Simulation summary

According to PBEsol, a chalcopyrite CGSe(110) slab (I-42d, #122) (slab thickness = 13.8 Å) has a surface formation energy of 0.4 J m-2.
According to PET-OMat-S+D3(BJ) (machine-learned potential), the (010) surface of Ba3Zn2As4 (C2/m) (4.5 Å film) has a surface formation energy of 0.7 J m-2.